Calculated properties

r2SCAN+rVV10 gives the (112̄0) facet of RbNiInCl₆ (space group No. 149) (9.5 Å thick) a largest atomic spin magnetic moment of 1.629 μ_B.